Calculated properties

- Ag$_{2}$CuFeO$_{4}$ (P2/m, No. 10): r²SCAN+U average volume per atom 12.3 Å3/atom
- Li2Ni2C (P4/mmm): r²SCAN+rVV10 relative area of the {001} form in the equilibrium morphology 29.2 %
- LaY$_{3}$Sb$_{4}$ (Cmmm, No. 65): r²SCAN+rVV10 elongation of the equilibrium morphology 1.02, flatness of the equilibrium crystal habit 1.001, surface area fraction of the dominant form on the equilibrium crystal shape 67 %, weighted surface energy of the Wulff shape 0.72 J/m², formation energy of a 5-nanometer particle -1.216 eV atom⁻¹, ECS sphericity 0.81
- BiPtS (P2$_{1}$3, No. 198), neutral Pt-site vacancy: r2SCAN change in total cell magnetization due to one vacancy 0.00 μ_B
- neodymium metaphosphate (NdP$_{3}$O$_{9}$) (C222$_{1}$, No. 20): HSE06 with spin-orbit coupling where it matters, at 300 K (remark: without spin-orbit coupling) HSE06 electron DOS mass 0.60 m0
- ScAsTe (Pnma, No. 62): r²SCANh calculated direct gap E$_{g}$^dir 0.63 eV, calculated band gap including spin-orbit coupling 0.53 eV, ρ 6.11 g/cm³, energy above the convex hull of competing phases 66 meV atom⁻¹
- Sr$_{9}$Pb$_{3}$O$_{2}$ (P$\bar{3}$m1, No. 164): HSE06 calculated band gap 0.33 eV
- (131)-oriented TiAl$_{2}$ surface (Cmmm, No. 65): r2SCAN (remark: on (131), next to Ti) r2SCAN H$_{2}$O* dissociation barrier 0.44 eV, transition-state energy E$_{TS}$ for dissociative adsorption of H$_{2}$O (r²SCAN) -0.267 eV